Computed values

With r2SCAN meta-GGA, we obtain for the (041) surface plane of Zr₂Fe₂In (space group #65) an E_surf of 1.59 J/m².